Computed values

* trigonal V2SSe2 in P-3m1, at p = 1 GPa: PBE+D3(BJ) relative volume change -6.278 %
* hexagonal tantalum tungsten molybdenum carbide TaWMo2C4 in P-6m2, +3% [1-100] uniaxial strain, lateral dimensions fixed: PET-OMat-S (machine-learned potential) ΔE vs. the undeformed cell 11.74 meV per atom, tension-positive uniaxial stress 9.969 GPa
* monoclinic Ge4SSe3 in Pm: rSCAN (remark: doubtful: it includes the strain energy of another functional's geometry) ΔE_f -0.20 eV per atom
* LaPtBi in P-6m2, at 2 GPa: DFT (PBEsol) electronic density of states near the Fermi level (within about 0.2 eV) 0.542 states/eV per atom, avg. Fermi velocity v_F 4.003 10⁵ m/s